Simulation summary

Crystal; System; Method; Remark; Result
product complex (PC) for the ligand exchange TaH₂Cl₃(g) + AlH₃(g) → TaH₃Cl₂(g) + AlH₂Cl(g); singlet; ωB97X-D3(BJ); -; "Al–Cl distance (bond formed in the reaction) 2.10 Å; Mayer bond order of the Al–Cl bond formed in the reaction 1.15"
gas-phase GeCl₃CH₃···Al(CH₃)₃ adduct formed prior to ligand exchange to GeCl₂(CH₃)₂ and Al(CH₃)₂Cl; singlet; ωB97X-D3(BJ); -; "Al–Cl distance (bond formed in the reaction) 2.63 Å; Mayer bond order of the Al–Cl bond formed in the reaction 0.26"
intermediate complex in the ligand exchange RuCl₄ + AlI₃ → RuCl₃I + AlClI₂ in the gas phase; singlet, with both the old and the new bonds; ωB97X-D3(BJ); spin-contaminated; "Al–Cl distance (bond formed in the reaction) 2.17 Å; Mayer bond order of the Al–Cl bond formed in the reaction 0.86"
product complex (PC) for the ligand exchange WO₂(CH₃)Cl(g) + Al(CH₃)₃(g) → WO₂(CH₃)₂(g) + Al(CH₃)₂Cl(g); singlet; ωB97X-D3(BJ); -; "Al–Cl distance (bond formed in the reaction) 2.31 Å; Mayer bond order of the Al–Cl bond formed in the reaction 0.60"
gas-phase AlH₂Cl···BH₃ adduct formed prior to ligand exchange to AlH₃ and BH₂Cl; singlet; ωB97X-D3(BJ); -; "Al-Cl bond length (bond that breaks during the reaction) 2.09 Å; Al–Cl Mayer BO (bond cleaved in the reaction) 1.21; B-H bond length (bond that breaks during the reaction) 1.29 Å; B–H Mayer BO (bond cleaved in the reaction) 0.52; Al–H distance (bond formed in the reaction) 1.75 Å; Mayer bond order of the Al–H bond formed in the reaction 0.44"
gas-phase reaction Al(C₂H₅)₂Cl + HCl → Al(C₂H₅)Cl₂ + C₂H₆; -; ωB97X-D3(BJ); -; "Al-Cl distance (new bond, first product) 2.09 Å; Mayer bond order (MBO) of the newly formed Al–Cl bond in the first product 1.21; Hirshfeld charge q(Al) in the first product 0.55 e; H-C bond length in the second product (bond formed by the reaction) 1.10 Å; H–C Mayer bond order in the second product (new bond) 0.98"
product complex of the gas-phase ligand exchange SnCl2 + Al(N(CH3)2)3 → Sn(N(CH3)2)Cl + Al(N(CH3)2)2Cl; singlet; ωB97X-D3(BJ); -; "Al–Cl distance (bond formed in the reaction) 2.14 Å; Mayer bond order of the Al–Cl bond formed in the reaction 1.13"